DFT results

compound, symmetry, system, method, result
Zr6AlSnC2, "Fm-3m, #225", using the Ti6AlSnC2 cell parameters, HSE, calculated Eg 0.00 eV
LuIrFeB2, "I-4m2, #119", -, r2SCAN+rVV10, density of states within about 0.2 eV of the Fermi energy 0.503 states/eV per atom
Cs2Na2HgSb2, "R-3m, #166", -, GGA-PBEsol, electron effective mass m* 0.26 mₑ
Sr2ZnPBi, "Cmc21, #36", -, PET-MAD-S 1.6+D3(BJ) (machine-learned potential), bulk modulus 43 GPa